Calculated properties

[LAK on r2SCAN geometries] GaAlAs2 (P-4m2) at a substitutional Cd doping level of 1.4×10²¹/cm³ (12.5% of Al positions), ordered alloy, periodic array of neutral dopants, at the undoped r2SCAN lattice, no spin-orbit coupling (remark: not checked against measurements): band-unfolding weight on the Fermi surface = 66 %, projection of the band onto Cd atoms at the Fermi surface = 7.5 %, projected weight of the undoped band on the atom to be replaced, at the Fermi surface = 1.1 %
[LAK on r2SCAN geometries] Ge (Fd-3m) doped with 1.56 at.% substitutional Cd (6.8×10²⁰ cm⁻³), periodic array of neutral dopants, at the undoped r2SCAN lattice, no spin-orbit coupling, conduction band edge taken at L (remark: not checked against measurements; the band is ill-defined at some k-points): band-unfolding weight on the Fermi surface = 54 %, projection of the band onto Cd atoms at the Fermi surface = 10 %, projected weight of the undoped band on the atom to be replaced, at the Fermi surface = 1.6 %
[HSE06 on r2SCAN geometries] bulk GaAs (F-43m) in which Sn substitutes for 6.25% of the As (N_Sn = 1.4×10²¹ cm⁻³), periodic array of neutral dopants, at the undoped r2SCAN lattice, no spin-orbit coupling (remark: not checked against measurements): band-unfolding weight on the Fermi surface = 60 %, projection of the band onto Sn atoms at the Fermi surface = 18 %, projected weight of the undoped band on the atom to be replaced, at the Fermi surface = 4.4 %
[r2SCAN] bulk AlSb (F-43m) in which Se substitutes for 6.25% of the Sb (N_Se = 1.1×10²¹ cm⁻³), periodic array of neutral dopants, at the undoped r2SCAN+rVV10 lattice, no spin-orbit coupling (remark: not checked against measurements): band-unfolding weight on the Fermi surface = 65 %, projection of the band onto Se atoms at the Fermi surface = 7.3 %, projected weight of the undoped band on the atom to be replaced, at the Fermi surface = 3.4 %
[LAK on r2SCAN geometries] Cu-doped CdTe (F-43m, 9.0×10²⁰ cm⁻³, 6.25% of Cd sites substituted), periodic array of neutral dopants, at the undoped r2SCAN+rVV10 lattice, no spin-orbit coupling (remark: not checked against measurements): band-unfolding weight on the Fermi surface = 64 %, projection of the band onto Cu atoms at the Fermi surface = 23 %, projected weight of the undoped band on the atom to be replaced, at the Fermi surface = 1.1 %